First-principles data

Crystal, Space group, Case, Method, Volume per atom [A^3/atom]
Ti6AgAu, Pm-3, 1 + 1 superlattice, BEEF-vdW, 16.9